With DFT (PBE), we obtain for In₃PAs₂(100) surface (Imm2) (film 6.4 angstroms in thickness) an ionization energy of 4.92 eV.

With revPBE+D3(BJ), we obtain for CaBi₂(001) surface (Cmcm) (film 4.5 angstroms in thickness) (remark: doubtful) a N(E) within ~0.2 eV of EF of 0.791 states/eV per atom.

With PBE+D3(BJ), we obtain for a sheet of Mo2SSe3 (Cm) (2 layers) a directional harmonic mean hole mass ⟨1/mh*⟩⁻¹ of 1.188 m_0.

In the lab, AlAs (F-43m) shows a smallest direct gap of 3.0 eV (298 K). Calculations on wurtzite AlAs with PBE0@PBE yield a computed lowest direct band-gap energy E_dir of 3.083 eV.